DFT results

## bare Si0.5Ge0.5(100), with buckled dimers (p(2×2)), C atom (bonded to 3 H and N; one of 6 alike) of intact adsorbed HfCp(NMe2)3, coverage 0.82 per nm²
r2SCAN ΔSCF on r2SCAN+rVV10 geometries results
remark: not checked against measurements; one random arrangement of the alloy; partly dissociated, with a bond stretched by over 18%; at best metastable, as a reacted form is lower
shift in C 1s core-electron binding energy (CEBE) from C coordinated to 3 H and one N in an isolated HfCp(NMe2)3 molecule: -0.67 eV
initial-state C 1s binding-energy shift vs. C bound to 3 H and N in gas-phase CpHf(NMe2)3: 1.10 eV
C 1s binding energy shift due to final-state effects (reference: C attached to 3 H and one N in an isolated CpHf(NMe2)3 molecule): -1.77 eV

## pristine Pt(111), C atom (in C5H16NSi2; bonded to 3 H and Si; one of 5 alike) of reacted SiMe3(NHSiMe3) (split into C5H16NSi2 (on Pt) and CH3 (on Pt)), surface coverage 0.94 nm⁻²
RPBE ΔSCF on r2SCAN+rVV10 geometries results
remark: not checked against measurements; other products may be lower
core-level C 1s binding-energy shift (relative to C bonded to 3 H and Si in gaseous SiMe3(NHSiMe3), after adding the adsorbate-free surface's work function): -0.38 eV

## bare Cu(111), C atom (bonded to N and 3 C; one of 2 alike) of intact adsorbed SiH2(NHtBu)2, coverage 0.67 per nm²
r2SCAN ΔSCF on r2SCAN+rVV10 geometries results
remark: not checked against measurements; a charge-transfer final state, so the main line may lie higher
core-level C 1s binding-energy shift (relative to C bonded to N and 3 C in gaseous SiH2(NHtBu)2, after adding the adsorbate-free surface's work function): -0.21 eV
final-state (screening) part of the C 1s shift (relative to C bonded to N and 3 C in gaseous SiH2(NHtBu)2, after adding the adsorbate-free surface's work function): -1.51 eV

## bare Al(111), C atom (in C2H5; bonded to 3 H and C; one of 2 alike) of the adsorbed product of the step ZnEt* → Zn* + Et* (earlier: ZnEt2 dissociates at its bond to Et), coverage 0.91 per nm²
PBEsol ΔSCF on r2SCAN+rVV10 geometries results
remark: not checked against measurements; the product may have lower forms
C 1s core-level shift vs. C bonded to 3 H and C in gaseous DEZ (adsorbate-free surface work function added): -1.79 eV

## hydroxylated anatase TiO2(001) slab with 4.7 terminally bound OH per nm² of surface, C atom (in C3H9O3Ti; bonded to 3 H and O; one of 3 alike) of the adsorbed product of the step O-H* + Ti(OMe)4 → O-Ti(OMe)3* + MeOH, surface coverage 0.78 nm⁻²
HSE06 ΔSCF on r2SCAN+rVV10 geometries results
remark: not checked against measurements; the real surface's full reconstruction is left out; the product may have lower forms
core-level C 1s binding-energy shift (relative to C bonded to 3 H and O in gaseous Ti(OMe)4): -0.17 eV

## pristine Pd(111), C atom (in C2H5; bonded to 3 H and C; one of 2 alike) of reacted GaEt3 (split into C2H5Ga (on Pd) and 2 × C2H5 (on Pd)), surface coverage 0.95 nm⁻²
RPBE ΔSCF on r2SCAN+rVV10 geometries results
remark: not checked against measurements; other products may be lower
C 1s core-level shift vs. C bonded to 3 H and C in gaseous TEGa (adsorbate-free surface work function added): -1.20 eV

## SiO2 on (1-100) 4H-SiC, C atom (bonded to 4 Si at 1.80 to 1.91 Å; 1.8 Å from the defect's centre; 0.3 Å into the 4H-SiC from the interface) at a Si dangling bond (backed by three C) (charge +1; 0.6 Å into the 4H-SiC from the interface) in a stack
r2SCAN ΔSCF on HSE06 geometries results
remark: atoms' shifts narrowly missed their lab check; one small model of the interface
C 1s binding energy minus its average over interior sites of the 4H-SiC without the defect: 1.19 eV

## Al2O3 (amorphous, 7.2 surface OH per nm²), C atom (in a molecule with no bond to the surface; bonded to 3 C and Ru; one of 2 alike) of intact adsorbed tricarbonyl(2,3-dimethylbutadiene)ruthenium, surface coverage 0.90 nm⁻²
PBEsol ΔSCF on r2SCAN+rVV10 geometries results
remark: not checked against measurements; one small patch, and a learned potential made the glass; the surface is metastable, as it has a lower form
core-level C 1s binding-energy shift (relative to C bonded to 3 C and Ru in gaseous Ru(dmbd)(CO)3): -0.53 eV